| Compound | Symmetry | Case | Functional | Remark | Calculated band gap [eV] | experiment |
|---|---|---|---|---|---|---|
| triclinic C₃Te₈ | P1̄ | under an applied pressure of 1 GPa | HISS+SOC | - | 0.83 | - |
| C30H12S4 | P-1 | - | PBE0 | - | 2.06 | - |
| α-MoB2 | P6/mmm | +0.5% uniaxial strain along [1-100] | HISS | - | 0.00 | unstrained MoB2 (hexagonal, P6/mmm): band gap = 0 eV (metallic, no gap) |
| rhombohedral Mn₂Ni₃AlS₈ | R3̄m | - | HSE06 | - | 0.00 | - |
| trigonal CsScMnCl₆ | P312 | - | HSE06 | - | 4.69 | - |
| orthorhombic PbMg₂Se₂Te | Immm | [001] axis strained by +2.25%, remaining dimensions unchanged | PBEsol | - | 0.43 | - |
| Pd5Sn | C2/m | on the lattice of Au5Sn | r2SCAN | - | 0.00 | - |
| triclinic AsI₂ | P1̄ | - | M06-SX | - | 2.11 | - |
| Ca2YSe3 | P-3m1 | on the lattice of Ca2YS3 | TM | - | 0.00 | - |
| orthorhombic La₄Ga₃Sn | Pmm2 | - | optPBE-vdW | - | 0.00 | - |
| tetragonal NdRu₂AsP | I4mm | keeping the LaRu₂AsP lattice | HSE06 | - | 0.00 | - |
| VNbC2 | P-6m2 | at 5 GPa | HSE06 | - | 0.00 | - |
| tetragonal Ba₂UCuO₆ | I4/mmm | - | PBEsol+U | - | 0.30 | - |
| tetragonal TaHgCu | P4/nmm | keeping the TaAgCu lattice | r2SCAN | - | 0.00 | - |
| tetragonal CS₂ | P4₂/mnm | under an applied pressure of 1.5 GPa | HSE06+D3(BJ) | - | 3.23 | - |
| tetragonal AgCu₃Sn₃ | I4mm | - | r2SCAN | - | 0.00 | - |
| tetragonal Hf₂VRu | P4/mmm | keeping the Hf₂TaRu lattice | TM | - | 0.00 | - |
| orthorhombic Ti₂Pd₃ | Cmcm | - | HSE06 | - | 0.00 | - |
| Ag2HgGeSe2Te2 | P1 | - | PBEsol | doubtful: the gap is so narrow that the bands may be crossed or inverted | 0.13 | - |
| tetragonal In₄AlP₃As₂ | I4̄m2 | - | r2SCANh | - | 1.54 | - |
| NiAgIn2 | P21/m | on the lattice of NiAgSn2 | PBEsol | - | 0.00 | - |
| triclinic PdPtSe₂O₆ | P1̄ | - | HSE06 | - | 2.60 | - |
| trigonal RbCdSbCl₆ | P312 | +2.4% equibiaxial strain in (0001), other strain components zero | PBEsol | - | 3.32 | - |
| A15 V3Pt | Pm-3n | -3% uniaxial strain along [111] | r2SCAN | - | 0.00 | unstrained V3Pt (A15, Pm-3n): band gap = 0 eV (a metal, no gap) |